crystal	theory	remark	effective work function [eV]
Hf3Ni on amorphous ZrO2	DFT (r2SCAN)	a learned potential made the glass; this method failed a lab check: effective work function on HfO₂	3.70
IrMg/HfO2 gate stack	DFT (r2SCAN)	a learned potential made the glass; this method failed a lab check: effective work function on HfO₂	3.65
Lu3Si/HfO2 gate stack	DFT (r2SCAN)	a learned potential made the glass; this method failed a lab check: effective work function on HfO₂	3.31
HfSr/Al2O3 gate stack	DFT (r2SCAN)	a learned potential made the glass; this method failed a lab check: effective work function on HfO₂	3.27